According to DFT-PBE, BiSc3O6 (R3) has a mass density of 5.665 g/cm^3, a mean NN distance of 2.108 Å, an a-axis lattice constant of 5.541 Å, a unit-cell parameter c of 14.55 Å and a mean bond length between the Sc site and its 6 nearest neighbours of 2.147 Å.

According to SevenNet-0 (machine-learned potential), SnGe2S3 (I4/mmm) (on the lattice of SnGe2Se3) (remark: without LO-TO splitting) has a highest-frequency Γ mode without LO–TO splitting of 215 cm⁻¹.

At the LAK level, tetragonal Ni$_2$AlSe$_2$ (I4/mmm) shows a near-Fermi-level density of states (DOS, window half-width ≈ 0.2 eV) of 1.006 states/eV per atom.

At the PET-OMat-S (machine-learned potential) level, monoclinic Hf$_2$W$_2$N$_5$ (C2/m) shows a ΔE$_f$ of -1.00 eV/atom.

At the PET-OMAD-S (machine-learned potential) level, hexagonal niobium diphosphide (P6/mmm) (remark: without LO-TO splitting) shows a highest-frequency Γ mode without LO–TO splitting of 306 cm⁻¹.

According to DFT-PBE, tetragonal CaMnF$_4$ (I4/mcm) has a lowest optical phonon frequency at Γ (imaginary shown as negative) of -72.40 cm⁻¹.

At the MACE-MPA-0 (machine-learned potential) level, orthorhombic RuIn$_2$ (Fddd) shows a bulk modulus K of 112 GPa.

According to DFT-PBEsol, a two-dimensional structure of gallium selenide (+0.8% in-plane biaxial strain) has an energy difference ΔE with respect to the unstrained lattice of 0.908 meV atom⁻¹ and a mean in-plane 2D stress (positive = tensile) of 0.728 N/m.

At the DFT (LDA) level, L12 ScPt$_3$ shows a near-Fermi-level density of states (DOS, window half-width ≈ 0.2 eV) of 0.662 states/eV per atom and a ⟨v$_F$⟩ of 3.997 10⁵ m/s.

According to rVV10, MnBr2 (C2/m) (+0.8% biaxial strain in the (001) plane) has a mean atomic volume of 27.1 Å3/atom.

According to DFT (LDA), a two-dimensional structure of WMoO$_6$ has an a-axis lattice constant of 3.703 Å, a lattice parameter b of 3.773 Å, a mean NN distance of 1.777 Å and a vertical height h between the lowest and highest atoms of 6.262 Å.

At the DFT-r2SCAN level, cubic K$_2$VNbO$_6$ (Fm$\bar{3}$m) shows a ΔE$_f$ of -2.58 eV/atom.